bare Mo(110), reaction C2F3O* → CF3* + CO* at a full inhibitor layer of CF3COOH (bound by CF3COOH → C2OF3* + O* + ½ H2; 3.9 per nm²), 1.54 nm² cell by r²SCAN+rVV10 → transition-state distance of the cleaved C-C bond 2.16 Å, lower bound on the saddle-point imaginary frequency 241 1/cm, E<sub>a</sub>(with ZPE) − E<sub>a</sub>(without ZPE) -0.06 eV